Calculations on an O vacancy with added 2 H near the interface of amorphous Al2O3 on amorphous InGaZnO4 (1.6 Å into the amorphous InGaZnO4 from interface 2) with DFT-HSE06 (remark: one site in one model; a metastable level; the glass itself may hold the carrier; the passivant doesn't stay bonded at the defect; this method missed its lab check) yield a transition level above valence band of amorphous InGaZnO4 (+1/0) of 2.09 eV.

With HISS, we obtain for interstitial oxygen near the interface between amorphous SiO₂ and the underlying amorphous InGaZnO₄ (2.9 Å into the amorphous InGaZnO4 from interface 2, bonded to 2 O + 1 Zn at charge +2, bonded to 1 In + 1 Si + 2 Zn at charge -2) (remark: one site in one model; a metastable level in HSE06; the glass itself may hold the carrier; its depth differs with its charge; the same calculation in HSE06 missed its lab check) a transition level above valence band of amorphous InGaZnO4 (0/-1) of 2.89 eV.